| crystal | space group | method | result |
|---|---|---|---|
| Pu4KCl12 | No. 204 | r2SCAN+rVV10 | theoretical whole band gap of the insulating spin 5.84 eV |
| TiSi2O6 | No. 15 | r2SCAN | shear modulus 71.5 GPa; Young's modulus 178 GPa; Poisson ratio 0.24; density 3.17 g/cm³; hydrostatic bulk modulus 114 GPa; universal anisotropy index 0.17 |
| Mg3Au4 | R-3 | r2SCAN | states at the Fermi level 0.27 per eV per atom |
| Ag6AsCl12 | No. 148 | r2SCAN+rVV10 | volume 23.0 Å³/atom |